Calculated properties

one NH3 molecule on free-standing monolayer h-BN with a four-atom hole (one N and its three neighbours) whose 6 rim atoms are replaced by O, at the transition state for passing through | HSE06-D3(BJ) on r2SCAN+rVV10 geometries | calculated E_g at Γ (68-atom periodic sheet): 4.21 eV
one O2 molecule on free-standing monolayer 1H-WS2 with two S vacancies, one in each face and as close as they can be, dissociated and chemisorbed | HSE06-D3(BJ) on r2SCAN+rVV10 geometries (remark: one such state, which may not be the lowest) | calculated E_g at Γ (79-atom periodic sheet): 2.23 eV